Q: What does ωB97M-V/SMD//B3LYP-D4 give for the intermediate in the aqueous cleavage of the Si-Cl bond of SiCl2(OH)-Cl by F⁻ (3 further explicit waters, etchant at 1 mol/L, associative path; at this point: adduct)?
A: The Si–Cl(leaving group) Wiberg bond index is 0.59, the IAO charge on the central Si atom is 1.53 e, the IAO charge on the leaving Cl is -0.55 e and the Wiberg bond index of the newly formed Si–F bond is 0.59.

Task: estimate the DFT-r2SCAN result for interstitial O next to interstitial O in monoclinic HfO2 [P21/c] (charge +2) (remark: such values missed their lab check, which had only other elements; the frozen core may make Hf's shifts 10 to 20% too large).
Answer: Hf 4f core-electron binding energy shift ΔCEBE referenced to defect-free bulk (initial-state model, mean of 2 atoms at a distance of 2.2 Å from the defect centre) 0.76 eV, initial-state chemical shift of the hafnium 4f binding energy for one atom 2.3 Å from the centre of the defect, referenced to the perfect lattice 0.67 eV, initial-state chemical shift of the hafnium 4f binding energy for one atom 3.6 Å from the centre of the defect, referenced to the perfect lattice 0.62 eV and initial-state chemical shift of the hafnium 4f binding energy for one atom 3.9 Å from the centre of the defect, referenced to the perfect lattice 0.42 eV

Q: What does PBEsol+SOC + Boltzmann transport give for a smooth, adsorbate-free (110)-oriented BCC W surface (surface unit cell of area 114 Å²) (remark: the same calculation in r2SCAN missed its lab check)?
A: The diffuse scattering fraction 1 - p (0 for specular scattering) is 0.067, the surface-scattering contribution to the resistivity–thickness product per surface, thick-film limit, averaged over current directions is 1.06 μΩ cm nm, the Δρ·d per surface, thick-film limit, I ∥ [001] is 0.53 μΩ cm nm, the Δρ·d per surface, thick-film limit, I ∥ [1-10] is 1.59 μΩ cm nm, the diffuse scattering fraction 1 - p before relaxation (0 for specular scattering) is 0.074 and the Δρ·d per surface, thick-film limit, p = 0 is 15.76 μΩ cm nm.

Q: What does RPBE//rev-vdW-DF2 give for the reaction CH3NHCH2* → CH3NHCH* + H* on Ru(0001) (remark: not checked against measurements)?
A: The reaction energy at infinite separation of the adsorbed species is -0.18 eV.